Simulation summary

Formula  Space group  System  Theory  Remark  Result
BaPbHf2O6  Fm-3m  -  MS1  doubtful  hole mass (harmonic mean over directions) 1.600 m_e
BaCu2Ni  R3m  -  GGA-PBEsol  -  density of states within about 0.2 eV of the Fermi level 0.559 states/eV per atom; mean Fermi velocity 4.751 10⁵ m/s; shear modulus (Hill average) 24.88 GPa; Young's modulus (Hill average) 66.19 GPa; elastic constant C11 150.3 GPa; elastic constant C12 56.44 GPa
Ca2In3Rh  R-3m  neutral In-on-Rh antisite defect (In_Rh), 24-atom simulation cell, with respect to the elemental phases  optB88-vdW  doubtful: it includes the strain energy of another functional's geometry  defect formation energy 0.7 eV
Sr2PdCuAs4  -  (110) film, about 8 Å thick (on the ordered crystal's own axes)  GGA-PBEsol  -  density of states within about 0.2 eV of the Fermi level 0.448 states/eV per atom
WCoNi2  I4/mmm  -  GGA-PBEsol  -  elastic Debye temperature 455.1 K
Ba2SnTe3  C2/c  -  r²SCAN  -  energy of formation -1.5 eV/atom
FeNi4Zn3  P4/mmm  -  LDA (VWN)  -  density of states within about 0.4 eV of the Fermi level 0.580 states/eV per atom; spin polarisation near the Fermi level -29.09 %; largest spin moment on one atom 2.592 μB
NTi4  Pm-3m  neutral native Ti interstitial (Ti_i), periodic cell with 35 atoms  GGA-PBEsol  -  density of states within about 0.4 eV of the Fermi level 0.960 states/eV per atom
Br6Ca2Pb  C2/m  2D slab, 2L  HSE06+D3  -  electron affinity 3.2 eV
Ga2Mn2Si(0001) surface  P-3m1  10.0 Å thick film  GGA-PBEsol  -  work function 4.5 eV
Al7Ba3Mg2  C2/m  Li dopant on a Mg site (Li_Mg), 1 of 6 replaced  r²SCAN  doubtful  substitution energy -0.1 eV
Bi4GeTe7  P-3m1  Se dopant on a Te site (Se_Te) (site 3 of 4), 14.3% Se doping  DD-PBE0+SOC  -  calculated gap between filled and empty levels 0.131 eV
AlGeScSe  I-4m2  -  GGA-PBEsol  -  density of states within about 0.4 eV of the Fermi level 0.372 states/eV per atom; energy of mixing from Sc2GeSe and Al2GeSe in the P4/mmm structure 95.92 meV/atom; highest zone-centre vibration of the computed cell 276.0 cm⁻¹
Ti3Rh2In3  P-62m  -  vdW-DF-cx  -  density of states within about 0.4 eV of the Fermi level 0.677 states/eV per atom
AsCsPRu2  Cmcm  -  GGA-PBEsol  -  bulk modulus 45 GPa
Si2TaZr2(1 0 0) surface  P4/mbm  17.1 Å thick film  vdW-DF-C09  -  work function 3.5 eV